Computed values

BaInRh2 (P6_3/mmc)
functional: HSE
calculated band gap: 0.00 eV

MgZnSiGeO6 (Cm)
functional: HSE
calculated band gap: 4.87 eV

Mo3Ta3V2(010) surface (Immm), slab thickness = 9.0 Å
functional: HSE
calculated band gap: 0.00 eV

Pt4Pd5Zn (Pmmm), (110) surface, 9.0 Å film
functional: HSE
calculated band gap: 0.00 eV

BaPdSSe (P2_1/m)
functional: evGW0@PBEsol
calculated band gap: 0.85 eV

PtRu6(100) surface (C2/m), slab thickness = 13.3 Å
functional: HSE
calculated band gap: 0.00 eV

ScSe(11-20) surface (P-6m2), slab thickness = 5.4 Å
functional: HSE
calculated band gap: 0.00 eV

Ni2Pt(010) surface (C2/m), slab thickness = 3.7 Å
functional: GGA-PBEsol
calculated band gap: 0.00 eV